Simulation summary

GaAlNP [P3m1, No. 156] by SevenNet-0 (machine-learned potential) => G_H 26.22 GPa, VRH Young's modulus 69.08 GPa, second-order elastic constant C11 78.96 GPa, second-order elastic constant C12 28.87 GPa, second-order elastic constant C13 70.11 GPa, second-order elastic constant C33 179.6 GPa